solid Ti2(C5Me5)2F6, molecular crystal, space group P21/c, 6 formula units per primitive cell by rev-vdW-DF2 → mean r(Ti–F) 1.935 angstrom, mean r(Ti–C) 2.366 angstrom, average bridged Ti–Ti distance 3.325 angstrom, nearest C–H distance between neighboring molecules 2.59 angstrom, nearest F–H distance between neighboring molecules 2.29 angstrom, shortest intermolecular H···H distance 2.10 angstrom